Simulation summary

| compound | symmetry | system | theory | remark | result |
|---|---|---|---|---|---|
| niobium nitride (NbN) | P-6m2 | Re at an interstitial site | r2SCAN | not checked against measurements | solution energy of Re relative to bulk Re 12.31 eV |
| molybdenum interstitial in amorphous Ti37Al27C36 | - | relaxed from the largest voids, mean over sites | RPBE on r2SCAN geometries | not checked against measurements; a learned potential made the glass; an estimate, as the glass settled further at some sites | solution energy relative to bulk Mo 0.39 eV |
| potassium interstitial in amorphous HfAl2O5 | - | charge +1, Fermi level at mid-gap, mean over cells' lowest sites | DD-PBE0 on r2SCAN geometries | not checked against measurements; a learned potential made the glass; the glass settled further in some cells | formation energy with μ_K set to the energy of an isolated K atom -2.25 eV |
| tungsten disilicide (WSi2) | I4/mmm | Fe-on-W substitution | PBEsol on r2SCAN geometries | not checked against measurements; may not be converged with the cell's size | Fe impurity formation energy, referenced to bulk Fe and bulk W 0.97 eV |
| an extra Mn atom in amorphous HfO2 | - | charge +4, Fermi level at mid-gap, mean over cells' lowest sites | DD-PBE0 on r2SCAN geometries | not checked against measurements; a learned potential made the glass; the glass settled further in some cells | formation energy with μ_Mn set to the energy of an isolated Mn atom -1.19 eV |
| silver interstitial in amorphous GeSe | - | charge -1, Fermi level at mid-gap, mean over cells' lowest sites | DD-PBE0 on r2SCAN geometries | not checked against measurements; a learned potential made the glass | formation energy with μ_Ag set to the energy of an isolated Ag atom -2.39 eV |
| TaB2 | P6/mmm | Be on B's site | r2SCAN | not checked against measurements; the ideal crystal is unstable in this method | Be impurity formation energy, referenced to bulk Be and bulk B -0.32 eV |
| IrO2 | P42/mnm | Sb on O's site, rich limits set by the pure elements or spontaneous vacancies, ignoring other compounds | r2SCAN | not checked against measurements | defect formation energy of dissolved Sb, Ir-rich chemical potentials, bulk Sb reference 6.10 eV; defect formation energy of dissolved Sb, O-rich chemical potentials, bulk Sb reference 7.53 eV |
| Ti2AlN | P63/mmc | interstitial Ag | r2SCAN | not checked against measurements | solution energy of Ag relative to bulk Ag 2.53 eV |
| tantalum hemicarbide (Ta2C) | P-3m1 | Nb-on-Ta substitution, rich limits set by the pure elements or spontaneous vacancies, ignoring other compounds | r2SCAN | not checked against measurements | defect formation energy of dissolved Nb, Ta-rich chemical potentials, bulk Nb reference 0.16 eV; defect formation energy of dissolved Nb, C-rich chemical potentials, bulk Nb reference -0.93 eV |
| silver (Ag) | Fm-3m | substitutional Rh | RPBE on r2SCAN geometries | not checked against measurements | solution energy of Rh relative to bulk Rh 0.58 eV |
| Ru2Al3 | I4/mmm | Ag on Ru's site | optB86b-vdW on r2SCAN geometries | not checked against measurements | Ag impurity formation energy, referenced to bulk Ag and bulk Ru 1.41 eV |
| non-crystalline GeS2 | - | one HF molecule, at one cell's lowest site, centred 3.19 Å from the nearest atom of the undisturbed glass, closest contact H to S 2.21 Å | r2SCAN on r2SCAN+rVV10 geometries | not checked against measurements; a learned potential made the glass | ΔE_sol (free gas → dissolved state, negative if exothermic) -0.36 eV |
| ruthenium monosilicide (RuSi) | Pm-3m | Cr-on-Si substitution | PBEsol on r2SCAN geometries | not checked against measurements | Cr impurity formation energy, referenced to bulk Cr and bulk Si 1.26 eV |
| cobalt interstitial in amorphous ZrO2 | - | charge +3, Fermi level at mid-gap, mean over cells' lowest sites | r2SCAN | not checked against measurements; a learned potential made the glass | solution energy relative to bulk Co 0.57 eV; formation energy with μ_Co set to the energy of an isolated Co atom -4.06 eV |
| WC | P-6m2 | Ar trapped at a vacancy of C, Ar next to 6 W and 8 C, including the vacancy's formation, Ar taken from Ar gas, removed C referred to the pure element | r2SCAN | not checked against measurements | solution energy without ZPE correction 11.25 eV; heat of solution with zero-point correction 11.32 eV |
| tantalum (Ta) | P42/mnm | S at an interstitial site, most stable site, S next to 7 Ta, S taken from H2S with release of H2 | r2SCAN+rVV10 on rescaled r2SCAN geometries | not checked against measurements | solution energy without ZPE correction -0.59 eV; dissolution energy with r2SCAN zero-point correction -0.66 eV |
| rhodium silicide (RhSi) | Pnma | Sc-on-Rh substitution, rich limits set by the pure elements or spontaneous vacancies, ignoring other compounds | RPBE on r2SCAN geometries | not checked against measurements | defect formation energy of dissolved Sc, Rh-rich chemical potentials, bulk Sc reference 1.19 eV; defect formation energy of dissolved Sc, Si-rich chemical potentials, bulk Sc reference -0.39 eV |
| molybdenum mononitride (MoN) | Pnma | Ar bound to the Mo vacancy, Ar next to 6 N and 8 Mo, including the vacancy's formation, Ar taken from Ar gas, removed Mo referred to the pure element | r2SCAN+rVV10 on rescaled r2SCAN geometries | not checked against measurements; the defect's cell may have distorted, which slightly raises its energy | solution energy without ZPE correction 8.25 eV; dissolution energy with r2SCAN zero-point correction 8.30 eV |
| interstitial Rh in OH-containing a-SiO2 at one OH group per six Si | - | charge +2, Fermi level at mid-gap, mean over cells' lowest sites | r2SCAN+rVV10 on r2SCAN geometries | not checked against measurements; the glass is a bond-switching model | solution energy relative to bulk Rh 5.23 eV; formation energy with μ_Rh set to the energy of an isolated Rh atom -0.56 eV |
| titanium monosilicide (TiSi) | Pnma | Cu at an interstitial site | RPBE on r2SCAN geometries | not checked against measurements | solution energy of Cu relative to bulk Cu 2.57 eV |
| niobium disilicide (NbSi2) | P6222 | Na-on-Nb substitution, rich limits set by the pure elements or spontaneous vacancies, ignoring other compounds | RPBE on r2SCAN geometries | not checked against measurements | defect formation energy of dissolved Na, Nb-rich chemical potentials, bulk Na reference 4.14 eV; defect formation energy of dissolved Na, Si-rich chemical potentials, bulk Na reference 2.56 eV |
| Ni2Al3 | P-3m1 | Ir-on-Ni substitution | PBEsol on r2SCAN geometries | not checked against measurements | Ir impurity formation energy, referenced to bulk Ir and bulk Ni -0.29 eV |
| molybdenum disilicide (MoSi2) | I4/mmm | Zr-on-Mo substitution | optB86b-vdW on r2SCAN geometries | not checked against measurements; may not be converged with the cell's size | Zr impurity formation energy, referenced to bulk Zr and bulk Mo 0.95 eV |
| TiAl3 | I4/mmm | interstitial He, most stable site, He next to 1 Ti and 4 Al, He taken from He gas | PBEsol on rescaled r2SCAN geometries | not checked against measurements | solution energy without ZPE correction 3.19 eV; dissolution energy with r2SCAN zero-point correction 3.30 eV |
| platinum dialuminide (PtAl2) | Fm-3m | Mn-on-Al substitution | r2SCAN | not checked against measurements | Mn impurity formation energy, referenced to bulk Mn and bulk Al 0.87 eV |
| cobalt interstitial in amorphous Si4O5N2 | - | charge +1, Fermi level at mid-gap, mean over cells' lowest sites | HSE06 on r2SCAN geometries | not checked against measurements; a learned potential made the glass | formation energy with μ_Co set to the energy of an isolated Co atom -2.16 eV |
| nickel disilicide (NiSi2) | Fm-3m | Ta-on-Ni substitution, rich limits set by the pure elements or spontaneous vacancies, ignoring other compounds | RPBE on r2SCAN geometries | not checked against measurements | defect formation energy of dissolved Ta, Ni-rich chemical potentials, bulk Ta reference 2.67 eV; defect formation energy of dissolved Ta, Si-rich chemical potentials, bulk Ta reference 1.73 eV |
| tungsten interstitial in amorphous SiO2 | - | charge +1, Fermi level at mid-gap, mean over cells' lowest sites | r2SCAN+rVV10 on r2SCAN geometries | not checked against measurements; a learned potential made the glass | solution energy relative to bulk W 5.55 eV; formation energy with μ_W set to the energy of an isolated W atom -2.81 eV |
| titanium silicon carbide (Ti3SiC2) | P63/mmc | Ag-on-Ti substitution, the lowest of the inequivalent sites | PBEsol on r2SCAN geometries | not checked against measurements | Ag impurity formation energy, referenced to bulk Ag and bulk Ti 4.58 eV |
| zirconium diboride (ZrB2) | P6/mmm | O bound to the Zr vacancy, O next to 2 B, including the vacancy's formation, O taken from H2O with release of H2, removed Zr referred to the pure element | r2SCAN+rVV10 on rescaled r2SCAN geometries | not checked against measurements | solution energy without ZPE correction 7.35 eV; dissolution energy with r2SCAN zero-point correction 7.15 eV |
| trimolybdenum silicide (Mo3Si) | Pm-3n | vanadium-on-Mo substitution, rich limits set by the pure elements or spontaneous vacancies, ignoring other compounds | r2SCAN | not checked against measurements | defect formation energy of dissolved V, Mo-rich chemical potentials, bulk V reference -0.58 eV; defect formation energy of dissolved V, Si-rich chemical potentials, bulk V reference -1.02 eV |